Simulation summary

Fe5Co2Ni (R3m), +2.4% biaxial strain in the (0001) plane by GGA-PBEsol => magnetization M 2.14 μB/atom
Cu$_{4}$In$_{3}$Bi (C2/c) by HSE12 => calculated band gap 0.00 eV